Calculations on BaSrHfSnO6 in No. 47 (+1.6% axial strain in the [010] direction) with PBE yield a computed band-gap energy of 3.07 eV.